Calculated properties

gas-phase dissociative electron attachment e⁻ + SnMe3(NMe2) → SnMe2(NMe2) + CH3⁻; PBE0-D3(BJ)//ωB97X-D3(BJ) (remark: not checked against measurements); thermochemical reaction threshold ΔE(0 K) 2.77 eV
monoclinic zirconium dioxide, interstitial Ni atom, at the energy minimum of the migration path; DFT-r2SCAN (remark: not checked against measurements); relaxation volume ΔV_rel of the 0 charge state 5.3 Å3
amorphous mixed oxide of indium, gallium and zinc in the atomic proportions 3:1:2, O atom (bonded to 2 In, 1 Ga and 1 Zn; 3.06 Å from the defect) at an O vacancy (charge +2; the missing O was bonded to 2 In and 2 Zn; nearest metals Zn at 1.9 Å, In at 2.2 Å, In at 2.3 Å, Zn at 2.5 Å and In at 3.6 Å); DFT-r2SCAN (remark: such values missed their lab check; a learned potential made the glass; the sign means little, as η is near 1); ¹⁷O quadrupole coupling constant (C_Q) 3.50 MHz; EFG tensor asymmetry 0.91
the first transition state in the aqueous oxidation of the Si-Si bond of SiH(SiH3)(OH)-SiH3 (a cluster model of silicon) by HO2⁻, 3 further explicit waters, etchant at 1 mol/L, multistep oxidation; at this point: Si-O forms; ωB97M-V/SMD//B3LYP-D4; Wiberg bond index of the Si–Si bond to the leaving group 0.94; IAO net charge q(Si) of the central atom 0.73 e; IAO partial charge of the leaving silicon atom 0.33 e; Wiberg bond order of the Si–O bond being formed 0.18
pristine Ru(0001), reaction HfCl4 → HfCl4* (between the inhibitors) at a full inhibitor layer of pivalic acid (bound by tBuCOOH → C5H9O2* + ½ H2; 3.8 per nm²), less one molecule per cell,, A = 1.57 nm², P = 10 Pa; transition-state theory on optB88-vdW//r2SCAN+rVV10 (remark: not checked against measurements; from a constrained structure, not a true saddle; the inhibitors move aside, over an unknown barrier; the top may be a constrained point on the way into the layer; with estimated vibrations); log10 k_fwd (k_fwd in s⁻¹, adsorbed reactant) at 250 °C 5.5
the aqueous cleavage of the Ga-O bond of Ga(OH)2(H2O)-OGa(OH)2(H2O) (a cluster model of Ga2O3) by F⁻, 3 further explicit waters, etchant at 1 mol/L, a path on which the metal first binds the new group; B3LYP-D4/C-PCM (remark: this method missed its lab check; the metal has fewer neighbors than in many solids, so may react far more easily than its film; the metal may hold too few waters; ωB97M-V's barriers on metals are below measured ones; forms with a further bridge, which can be much lower, were left out); Gibbs free energy increase at 25 °C between the two points that define the ωB97M-V barrier 22.8 kJ mol⁻¹
Σ9 (111)/(-1-15)[1-10] asymmetric tilt grain boundary in rock-salt TaC; PBEsol + Landauer transport (remark: the same calculation in r2SCAN missed its lab check on pure metals' clean boundaries); ASR (area-specific resistance) 2.54 fΩ m²; mean electron reflection probability for incidence from the (111) grain 74.7 %; mean electron reflection probability for incidence from the (-1-15) grain 71.6 %; area-normalized Landauer conductance 0.2883 ×10¹⁵ S/m²
CH₃O* → CH₃* + O* on the Si-terminated (10-11) surface of hexagonal MoSi₂; r2SCAN+rVV10//rev-vdW-DF2 (remark: not checked against measurements); ΔE_rxn (species adsorbed separately) -0.95 eV
isolated system of one neutral copper atom and one neutral platinum atom, lowest-energy electronic state found; scalar-relativistic r2SCAN; highest occupied orbital eigenvalue εH at 0.35 Å -1.77 eV; highest occupied orbital eigenvalue εH at 0.4 Å -1.90 eV; highest occupied orbital eigenvalue εH at 0.45 Å -2.43 eV; highest occupied orbital eigenvalue εH at 0.5 Å -3.87 eV; highest occupied orbital eigenvalue εH at 0.6 Å -5.72 eV; highest occupied orbital eigenvalue εH at 0.7 Å -5.45 eV
single Ga interstitial in H-free a-SiOC containing 9% C, Fermi level at the middle of the band gap; HSE06 on r2SCAN geometries (remark: not checked against measurements; the glass is a bond-switching model); lowest-energy charge state 1 e
low quartz (silicon dioxide), Fe-on-Si substitution, charge 0, spin 2, about C2 symmetry, nucleus: O with 2 Si at 1.61 to 1.62 Å, 3.51 Å from the atom with the most spin, mean of 2 alike; DFT-HSE06; isotropic ¹⁷O hyperfine constant A_iso -0.44 MHz; b(¹⁷O) in A∥ = a + 2b -0.28 MHz; CQ(¹⁷O) -5.50 MHz; asymmetry parameter of the electric-field-gradient (EFG) tensor 0.18; spin density integrated over the atom's Voronoi cell 0.001 electrons; l = 1 component of the spin population in the atom's PAW sphere 0.001 electrons
adsorbate-free Si(100) with buckled Si-Si dimers in a p(2×2) arrangement, Si atom (bonded to 4 I) of intact adsorbed SiI4, adsorbed at an areal density of 0.85/nm²; HSE06 ΔSCF on r2SCAN+rVV10 geometries (remark: not checked against measurements; at best metastable, as a reacted form is lower; less sure, as electrons probably drifted into a level that the hole pulls down); XPS chemical shift of Si 2p3/2 vs. Si bonded to 4 I in SiI₄(g) -1.73 eV
Cl at a Si site of the [001] Σ5 (210) symmetric tilt grain boundary in C1 (CaF2-type) NiSi₂, segregation site: most open Si, boundary area per solute atom = 1.30 nm²; DFT-r2SCAN (remark: not checked against measurements); segregation energy from substitutional solution in the NiSi₂ bulk (negative when the solute is bound) -1.53 eV
aqueous species In(HCO₃)(OH)(H₂O)₄⁺, octahedral, singlet, ligand bound by 1 O, protonated at O; ligand, in any protonation state: carbonate; ωB97M-V/SMD//B3LYP-D4 with no outer waters; E_HOMO -10.877 eV; energy of the lowest unoccupied molecular orbital (which may be diffuse) 0.093 eV; solvation free energy (continuum model) -384.8 kJ mol⁻¹; dipole moment in the center-of-mass frame 2.63 D
TiPdSi in Pnma, r2SCAN-relaxed structure, b < a < c; LAK + Boltzmann transport with a constant mean free path (remark: not checked against measurements); orbital contribution to the transverse MR ratio (3-axis avg., B·λ = 100 T·nm) 4.4 %; orbital contribution to the transverse MR ratio (3-axis avg., B·λ = 1000 T·nm) 170 %; longitudinal Lorentz-force magnetoresistance Δρ/ρ0 (three-axis mean, B × mean free path = 100 T nm) 0.79 %; longitudinal Lorentz-force magnetoresistance Δρ/ρ0 (three-axis mean, B × mean free path = 1000 T nm) 15 %
PtF₅ adsorbed on the Pt(111) surface; RPBE//rev-vdW-DF2 (remark: the same calculation in rev-vdW-DF2 missed its lab check); adsorbate binding energy (negative = attractive) -2.23 eV; formation energy relative to Pt(s), HF(g) and H₂(g) 5.37 eV
amorphous Si₃N₄ functionalized with fluorine at 4.3 atoms/nm² and NH at 4.3 groups/nm², reaction Mo(CO)6 → Mo(CO)5* + CO, A = 1.16 nm², P = 10 Pa; transition-state theory on HSE06-D3(BJ)//r2SCAN+rVV10 (remark: r2SCAN+rVV10 missed its lab check on sticking probabilities; its edge-sharing tetrahedra may be unusually reactive; one patch of a glass that a learned potential made; the slab has a lower form); Arrhenius activation energy for reaction from the adsorbed state (250 °C) 1.30 eV; log10 k_fwd (k_fwd in s⁻¹, adsorbed reactant) at 250 °C 0.6; log10 of the rate constant of the reverse reaction in s⁻¹ at 250 °C 5.1; log10 of the reactive sticking coefficient at 250 °C -10.5
GaF₃(01-12) surface at its five-coordinated site, top Ga atom (originally bonded to 5 F) carrying 2 I (the surface has 2 F fewer), surface area of 2.01 nm² per cell; r2SCAN+rVV10 (remark: a state may be metastable); Ga Bader charge 1.93 e; summed ligand Bader charge -0.55 e; outward relaxation of the Ga atom 0.28 Å; length of the shortest bond between Ga and a surface atom 1.87 Å; number of surface bonds retained by the Ga atom 4
ReCoB in Pnma, r2SCAN-relaxed structure, b < a < c; PBEsol + Boltzmann transport with a constant mean free path (remark: not checked against measurements); orbital contribution to the transverse MR ratio (3-axis avg., B·λ = 100 T·nm) 1.8 %; orbital contribution to the transverse MR ratio (3-axis avg., B·λ = 1000 T·nm) 47 %; longitudinal Lorentz-force magnetoresistance Δρ/ρ0 (three-axis mean, B × mean free path = 100 T nm) 0.76 %; longitudinal Lorentz-force magnetoresistance Δρ/ρ0 (three-axis mean, B × mean free path = 1000 T nm) 12 %
the gas-phase protolysis MoOCl4 + HCOOH → MoO(HCOO)Cl3 + HCl; ωB97X-D3(BJ); entropy of reaction at 298 K and 1 bar -21.4 J/(mol K); zero-point energy correction to the reaction enthalpy -10.9 kJ mol⁻¹
Cl⁻ formation from gaseous IrCl₂ by electron-induced ion-pair dissociation, leaving IrCl⁺; ωB97M-V//ωB97X-D3(BJ) (remark: not checked against measurements); thermochemical reaction threshold ΔE(0 K) 9.36 eV
borophosphosilicate glass with three B and two P to 14 Si (modelled as Si28B6P4O75), one He atom, at one cell's bottleneck, in a ring of 4 Si, 1 B, 2 P and 7 O atoms, centred 2.03 Å from the nearest atom of the undisturbed glass, closest contact He to O 2.33 Å, at the transition state; r2SCAN+rVV10 (remark: the glass is a bond-switching model); highest harmonic frequency of the guest (host atoms fixed) 410 1/cm; 2nd highest harmonic frequency of the guest (host atoms fixed) 360 1/cm
carbon-bridged OSG (SiCOH) with bridging CH₂:O = 1:3 (model Si₃₂C₁₆O₄₈H₃₂), reaction Si-C + H2O → Si-OH + H-C of one molecule with one Si-C bond, one site picked for a low-lying TS, d(Si–C) = 1.86 Å, attacked Si bound to 3 O + 1 C, leaving C to 2 H + 2 Si, ∠Si–C–X = 110°, 110°, 112°; r2SCAN+rVV10 (remark: barely checked against measurements; the glass is a bond-switching model; probably about 0.2 eV too low, to judge by coupled cluster on molecules); TS energy (relative to the isolated molecule and bare glass) 1.47 eV; ETS − E(lowest state of the molecule beside the bond) 1.99 eV
interstitial O in non-crystalline In-Ga oxide of metal ratio In:Ga = 2:1, charge -1, with O bonded to In at 2.10 Å, In at 2.19 Å, Ga at 2.23 Å, In at 2.46 Å; DFT-r2SCAN (remark: a learned potential made the glass); net charge on that O (Bader partitioning) -1.04 e